DFT results

compound	space group	system	theory	remark	result
ZrTe2	P63mc	on the lattice of TiTe2	HSE06+D3(BJ)	-	lowest zone-center optical phonon frequency (negative if imaginary) 40.11 cm^-1
hexagonal NaCaLuH₆	P-6	-	AK13	-	reciprocal of the direction-averaged inverse hole effective mass 2.117 m₀
orthorhombic NbTa₂Ge₂Si₄	C222	-	PBEsol	-	bulk modulus 183 GPa
rhombohedral B₂NP	R3m	+1.5% biaxial strain in the (10-10) plane	TPSS	doubtful: the gap is so narrow that the bands may be crossed or inverted	calculated lowest direct bandgap 1.164 eV
rhombohedral Y₂TeH₄	R-3m	-	MACE-MPA-0 (machine-learned potential)	without LO-TO splitting	ω_max(Γ) 1084 cm^-1
Sc4Se3S	Pm-3m	-	PET-OMAD-S (machine-learned potential)	without LO-TO splitting	ω_max(Γ) 268 cm^-1
trigonal GaAl₂P₂As	P3m1	at 0.5 GPa	mTASK	-	calculated lowest direct bandgap 2.875 eV
orthorhombic VCr₃B₂	Fmm2	-0.8% uniaxial strain along [001]	vdW-DF3-opt2	-	calculated E_g 0.00 eV